Li5MgAlSi (space group R3m, No. 160); r2SCAN meta-GGA; cell volume per atom: 16 Å³ per atom
Cu4Te4I (space group Immm, No. 71); r2SCAN+rVV10, from the optical spectrum; ħω_p (Drude): 5.40 eV
Au2TlPb3 (space group P-4m2, No. 115); linear response in PBEsol; electron-phonon coupling constant λ: 0.84
ordered Ba0.5Ca0.5Ge2 (space group P6/mmm, No. 191), wavelength: 800, thickness: 10; PBEsol, for the best-conducting or the mean polarisation; lowest plasmon energy for the most conductive or the average polarisation: 11.93 eV
CsBOS (space group R3m, No. 160); r2SCAN+rVV10; low-frequency dielectric constant: 8
Zr2PCl2 (space group P63/mmc, No. 194); r2SCAN+rVV10; maximum local moment m_max: 0.15 μ_B; saturation magnetization: 0.07 T; magnitude of the spin polarisation P at the Fermi energy: 33 %; E(lowest non-FM order) − E(FM): 9 meV per magnetic atom
NH4GeBr3 (space group R3); r2SCAN+rVV10; formation energy from the elements: -0.6 eV/atom
LaIrSi3 (space group I4mm, No. 107); PBEsol, quasi-harmonic to first order; direction-averaged linear CTE at 300 K from PBEsol: 8.1 ×10⁻⁶ K⁻¹; average linear thermal expansion coefficient from 300 to 1000 K calculated with PBEsol: 8.8 ×10⁻⁶ K⁻¹; mode-averaged Grüneisen parameter at 300 K calculated with the PBEsol functional: 1.51; (∂P/∂T)_V at 300 K from PBEsol: 3.19 MPa/K